At the HSE06 hybrid DFT level, the point defect Ni_B in BN (boron nitride) in F4̄3m, no. 216 (charge 0, spin 3/2, about Td symmetry, nucleus: Ni with 4 N at 1.79 Å, part of the defect and with the most spin) (remark: transition-metal guests' couplings missed their lab check; much of the isotropic part may be the PAW potential's error; the orbital term is left out, and may be large) shows an isotropic ⁶¹Ni hyperfine coupling a of 53.9 MHz.